Calculated properties

According to rev-vdW-DF2, an ordered monolayer of the carboxylic acid C19H38O2 (R-COOH → RCOO* + ½ H2, R = octadecyl) on bare Co(0001) surface (molecules packed at 4.76 per nm², 1 to a cell) (remark: this kind of calculation missed its lab check; such changes were mostly too negative) has a Φ_coated − Φ_uncoated of -1.67 eV.

At the r2SCAN with semicore states level, a Zn atom (bonded to 5 O at 1.98 to 2.35 Å) in a-GaZnO (Ga:Zn = 1:1) (pristine structure from quench run 5) (remark: such values missed their lab check; a learned potential made the glass) shows a zinc-67 quadrupolar coupling C_Q of -23.1 MHz.

At the DFT-PBEsol level, the band of the N-C stretch of CH2 bonded to C and N (mixed with the rock of CH3 bonded to C; the higher in wavenumber of 2 such; one mode per cell) at the reacting site after the step Si-H* + Hf(NEt2)4 → Si-Hf(NEt2)3* + HNEt2 on Si(100)-(2×1)-H phase with all dimers doubly occupied as H–Si–Si–H (in-plane cell area of 1.2 nm²) (remark: not checked against measurements; the product may have lower forms) shows an IR band intensity per simulation cell (electric field along the surface normal) of 8.4 km/mol.

At the LAK on r2SCAN geometries level, a Ga atom (bonded to 4 O; 2.49 Å from the defect) at interstitial H (charge -1; as a hydroxyl; nearest metals Zn at 2.3 Å, Ga at 2.4 Å, Ga at 2.5 Å, Zn at 2.6 Å and Ga at 3.3 Å) in amorphous Ga-Zn oxide (Ga:Zn = 2:1) (remark: such values missed their lab check; a learned potential made the glass; it may ionize in a larger cell; metals trap two of the electrons) shows a ⁷¹Ga quadrupole coupling constant (C_Q) of 12.0 MHz.

At the TASK on r2SCAN geometries level, InAlP2 (space group P-4m2) in which Mg replaces 6.25% of the In atoms (6.8×10²⁰ cm⁻³) (ordered alloy phase, periodic dopants in the neutral charge state, undoped r2SCAN lattice vectors, spin-orbit effects omitted) (remark: the same calculation in HSE06 missed its lab check; the band edge that is followed isn't the host's outermost in this method) shows a calculated band-gap change ΔEg for jellium hole doping of the pure host to the same carrier concentration of 0.032 eV.

According to r2SCAN+rVV10//rev-vdW-DF2, adsorbed CH3OH on Si–Ti-terminated C54-TiSi2(131) (lattice constants ordered a < b < c) (remark: the same calculation in rev-vdW-DF2 missed its lab check) has a ΔE_ads (negative for stable adsorption) of -1.44 eV and a formation energy (gas-phase references: CH4, H2O, H2) of -0.16 eV.

At the DFT-r2SCAN level, PdSi (Pnma, #62) (isostructural with MnP, axes chosen so that b < a < c, pulled parallel to [100], only the axial stress nonzero) (remark: past the first instability in r2SCAN) shows a true axial stress σt under 15% tensile strain of 13.6 GPa, a true axial stress σt under 17.5% tensile strain of 14.7 GPa and a true axial stress σt under 20% tensile strain of 14.3 GPa.

At the rev-vdW-DF2 + harmonic transition-state theory level, F penetration into γ-TiAl through its Al-terminated (110) surface (indices of the four-atom cell, the most weakly bound atom of an adsorbed layer of 10.2 F atoms/nm² (7 per cell), with the others left on the surface, from its most stable site on the surface to that up to 2.15 Å deep) (remark: not checked against measurements; a lower route may have been missed; rough, as the saddle is mainly a motion of other atoms) shows a log₁₀[k(200 °C)/s⁻¹] of -13.1, a log₁₀[k(300 °C)/s⁻¹] of -8.6 and a log₁₀[k(400 °C)/s⁻¹] of -5.5.

According to r2SCAN+rVV10, the reaction Zr(tfac)3* + F* → ZrF(tfac)3(g) (tfac = trifluoroacetylacetonate) at the added Zr atom (originally bonded to 6 F) on β-ZrF4(100) with one added ZrF4 unit (1.54 nm² cell) (remark: not checked against measurements; crowded by its periodic images) has a desorption energy of the etching product of 3.00 eV.

According to LAK + defect scattering theory, the rearranged defect that replaces one Al with N in AlOs (Pm-3m, #221) (remark: not checked against measurements; may depend on the cell's size; spin-orbit coupling would change it; probably only metastable against splitting into two defects) has a residual resistivity increase per at.% of defects, dilute limit of 17.0 μΩ cm per at.%.

At the rev-vdW-DF2//r2SCAN+rVV10 level, the reaction O-Zr(NMe2)3* + N2H4 → O-Zr(NMe2)2(NHNH2)* + HNMe2 (co-reactant's ligand exchange; following O-H* + Zr(NMe2)4 → O-Zr(NMe2)3* + HNMe2; the grafted Zr is bonded to one O and one OH of the surface) on (101) surface of α-cristobalite SiO2 with 4.9 Q³ silanols per nm² (in-plane supercell area of 1.63 nm²) (remark: not checked against measurements; other bonds change too; the starting surface has a lower form) shows a reaction energy from separated reactants to separated products of -0.38 eV, a pre-desorption reaction energy E_rxn (vs. separated reactants) of -0.96 eV and a desorption energy of the gas-phase product of 0.58 eV.

According to r2SCAN+rVV10 with HSE06 band edges, interstitial Pt in Bi3SbTe6 (R-3m) (an ordered alloy, with the pure elements as reservoirs) (remark: a lower state may be missing; not checked against measurements) has an energy of defect formation with the Fermi level at the gap centre of 0.78 eV and a defect charge state q (EF at midgap) of 0.00 e.

According to harmonic transition-state theory on RPBE//rev-vdW-DF2, the reaction Ru(tmm)(CO)3* → Ru(tmm)(CO)2* + CO* on Ru(10-15) precovered with 11.8 H per nm² (1.69 nm² cell, tmm: trimethylenemethane) (remark: a ligand is bound by another atom than usual; may be too fast, as any rise to the separated fragments isn't counted) has a log10 of the forward rate coefficient in s⁻¹ at 200 °C of 13.0, a log10 of the forward rate coefficient in s⁻¹ at 300 °C of 13.0 and a log10 of the forward rate coefficient in s⁻¹ at 400 °C of 12.9.

According to binary-encounter-Bethe (BEB) theory on G0W0 levels//ωB97X-D3(BJ), gaseous BCl2(NCO) (name: dichloro(isocyanato)borane) (remark: not checked against measurements) has a total electron-impact ionization cross section at 12 eV of 0.0177 Å², a total electron-impact ionization cross section at 15 eV of 1.10 Å², a total electron-impact ionization cross section at 20 eV of 3.71 Å², a total electron-impact ionization cross section at 30 eV of 7.78 Å², a total electron-impact ionization cross section at 50 eV of 11.4 Å² and a total electron-impact ionization cross section at 70 eV of 12.3 Å².

According to r2SCAN + T-matrix and Boltzmann transport, a vacancy on N's site in InN (+1 charge state, excluding phonon scattering by free carriers, isotropic average) (remark: this method missed its lab check on dopants that give free carriers; the defect's scattering is probably a little low; a lower structure may have been missed; this charge state may not be the stable one) has a critical defect concentration for a 10% drop in κL at 300 K of 2.4e+18 cm^-3 and a critical defect concentration for a 50% drop in κL at 300 K of 3.8e+19 cm^-3.

According to r2SCAN with HSE06 band edges, substitutional Re on the C site in Si2CN4 (Aea2, #41) (remark: spin-orbit coupling matters here, and is left out; less sure for a partly filled d or f shell; the host's gap may be too narrow) has a (2+/1+) double donor level above the valence band of 0.85 eV, a (2+/1+) double donor level below the conduction band of 4.92 eV, a (1+/0) donor level above the valence band of 2.23 eV, a (1+/0) donor level below the conduction band of 3.55 eV, a (0/1−) acceptor level above the valence band of 2.66 eV and a (0/1−) acceptor level below the conduction band of 3.11 eV.

At the DD-PBE0 on HSE06 geometries level, Ge on Zr's site next to Nb on Zr's site in monoclinic ZrO2 (P21/c) (charge -2, spin 1/2, about C1 symmetry, nucleus: Zr with 7 O at 2.05 to 2.28 Å, 3.42 Å from the atom with the most spin) (remark: hardly checked against measurements for such a metal; the isotropic part is numerically unsure by about 3 MHz; the isotropic part lacks core polarization) shows a ⁹¹Zr Fermi contact term A_iso of -11.9 MHz.

At the LC-ωPBE-D3(BJ)/SMD//B3LYP-D4 level, aqueous-phase B–O bond breaking in the BF2-OSi(OH)3 borosilicate-glass cluster model by HF and HCl (associative route in 1 M pre-associated etchant with 3 extra explicit solvent waters, an alternative to the lowest-lying route located) (remark: this method missed its lab check; rough, as a constrained structure stands in for a saddle) shows a Gibbs free energy barrier at 25 °C (largest rise from the reactants or any preceding minimum) of 75.4 kJ mol⁻¹.

According to optB86b-vdW on r2SCAN geometries, migration of the Ta interstitial in WC (P-6m2, #187) (remark: not checked against measurements; a lower path may be missing) has an Em (3D) of 3.78 eV, a transition-state solution energy of Ta, highest saddle, vs. elemental bulk Ta of 14.80 eV and a diffusion barrier between interstitial sites, excluding paths that rest on a host atom's site of 3.02 eV.

At the ωB97M-V/SMD//B3LYP-D4 level, the third intermediate in the aqueous cleavage of the Si-N bond of SiF3-NHSi(CH3)3 (a cluster model of SiCN) by HF (3 further explicit waters, etchant at 1 mol/L, associative path; at this point: adduct) shows a WBI of the Si–N bond to the leaving group of 0.46, a charge of the central Si in Knizia's intrinsic atomic orbital scheme of 1.97 e, a net atomic charge of the leaving N from IAO population analysis of -0.92 e and a Wiberg index of the Si–O bond just formed of 0.40.

At the DFT-HSE06 level, the O self-interstitial complexed with the O self-interstitial in HfO2 (Pca21, #29) (charge +1, spin 1/2, about C1 symmetry, nucleus: O with 3 Hf at 2.06 to 2.18 Å, 3.36 Å from the atom with the most spin) (remark: this charge is never the stable one; the electron may be partly the host's own) shows a ¹⁷O A-tensor eigenvalue of smallest magnitude of -0.34 MHz, a ¹⁷O A-tensor eigenvalue of intermediate magnitude of -0.39 MHz, a principal component of A(¹⁷O) with the largest absolute value of -10.7 MHz and a core-polarisation term of the isotropic ¹⁷O HFCC of 2.67 MHz.

According to HSE06 (partly with r2SCAN force constants) + T-matrix and Boltzmann transport, C at an interstitial site in zinc-blende Ge0.5Si0.5 (ordered approximant, q = +1 defect with 1 unpaired e⁻, 1E20 defects/cc, free-carrier scattering not included) (remark: the same calculation in r2SCAN missed its lab check on dopants that give free carriers; leaves out scattering by the defect's spin or reorientation; from a small supercell, whose images affect the defect strongly; the real, disordered material conducts heat much less well) has a lattice thermal conductivity κL at 200 K of 65.6 W/m·K, a lattice thermal conductivity κL at 400 K of 38.6 W/m·K and a lattice thermal conductivity κL at 600 K of 29.3 W/m·K.

According to PBEsol at r2SCAN's lattice, Zr on Al's site next to interstitial H in wurtzite AlN (P63mc) (charge -1, Cs symmetry, local vibrational mode: the 3rd highest of 3) has a harmonic vibrational frequency of 1199 cm⁻¹.

According to r2SCAN+rVV10, a C atom (bonded to 3 H and N; one of 2 alike) of intact adsorbed AlH3(NEtMe2) on bare Cu(111) (coverage 1.14 per nm²) (remark: at best metastable, as a reacted form is lower) has a d_C-H of 1.09 Å, a d_C-N of 1.48 Å and a height above the topmost non-hydrogen atom of the adsorbate-free surface of 4.4 Å.

At the r2SCAN on HSE06 geometries level, substitutional Ta on the Ga site in GaN (charge +1, spin 1/2, about Cs symmetry, nucleus: Ga with 4 N at 1.94 to 1.98 Å, 3.28 Å from the atom with the most spin, mean of 2 alike) (remark: rough, as it's sensitive to the k-mesh; the isotropic part lacks core polarization; in a test radical the isotropic part was over 25% off the all-electron value) shows a ⁶⁹Ga isotropic hyperfine coupling of 51.7 MHz and a ⁶⁹Ga anisotropic hyperfine parameter b (A∥ = a + 2b) of 2.42 MHz.

At the HISS level, interstitial O near the interface of amorphous HfO2 on amorphous In2O3 (5.0 Å into the amorphous In2O3 from interface 2, bonded to 2 In + 1 O at charge +2, bonded to 3 In at charge -2, Fermi level at the VBM of amorphous In2O3, against O2 molecules) (remark: one site in one model; includes a wider rearrangement of the stack; not converged with the cell's size; not checked against measurements) shows a formation energy of the -1 charge state of 3.28 eV and a formation energy of the -2 charge state of 5.20 eV.

According to r2SCAN on r2SCAN+rVV10 geometries, a B atom (bonded to 3 H, and to O of the surface) of intact adsorbed BH3 on clean (0001) face of Al2O3 in the alpha phase (coverage = 0.73/nm2) has a ground-state QTAIM charge of B of 1.90 e, a net Bader charge of the core-ionized boron atom, core-hole charge included of 0.31 e and a Bader electrons gained by the adsorbate upon core-hole creation (overestimates the charge transfer) of 0.46.

According to DFT-PBEsol, diffusion of Ti along the Σ9 (221)[1-10] symmetric tilt grain boundary of fcc Ir (remark: the same calculation in r2SCAN missed its lab check) has an energy change on segregation from the lowest-energy site in bulk Ir (negative if energetically favourable) of -0.21 eV.

At the r2SCAN-D4/SMD//B3LYP-D4 with 12 explicit outer waters level, the [WOCl2(OH)2(H2O)]⁻ + H⁺ + e⁻ ⇌ [WCl2(OH)3(H2O)]⁻ couple in water (remark: the method's mean absolute error on like measurements is 0.30 V) shows a standard reduction potential E° versus the standard hydrogen electrode of -0.71 V.

According to RPBE, migration of the He interstitial in Ni (path: the lowest for long-range travel) (remark: this method missed its lab check) has a minimum eigenvalue of ΔPij = Pij(saddle) − ⟨Pij(ground state)⟩, averaged over orientations, P being the elastic dipole tensor (positive for expansion) of -1.3 eV, a ΔP2 (ΔP1 ≤ ΔP2 ≤ ΔP3), principal values of the saddle-point elastic dipole minus the orientation-averaged ground-state dipole, positive = expansive of -0.4 eV and a largest principal value of the saddle-point elastic dipole tensor relative to the orientationally averaged ground-state dipole tensor (positive for lattice expansion) of 0.9 eV.

At the ωB97M-V//ωB97X-D3(BJ) level, the reaction of SnCl3I with HI to form SnCl2I2 and HCl in the gas phase shows an Eckart κ(T) for the highest transition state at T = 100 °C of 1.4, an Eckart κ(T) for the highest transition state at T = 200 °C of 1.2, an Eckart κ(T) for the highest transition state at T = 300 °C of 1.1 and an Eckart κ(T) for the highest transition state at T = 400 °C of 1.1.

According to r2SCAN+rVV10, one Kr atom in amorphous TiSi2O6 (at one cell's bottleneck, in a ring of 2 Ti, 4 Si and 6 O atoms, centred 1.86 Å from the nearest atom of the undisturbed glass, closest contact Kr to O 2.73 Å, at the transition state) (remark: a learned potential made the glass) has a highest harmonic normal-mode frequency of the gas species with the glass network fixed of 200 cm⁻¹ and a 2nd highest harmonic vibrational wavenumber of the guest in the rigid glass of 160 cm⁻¹.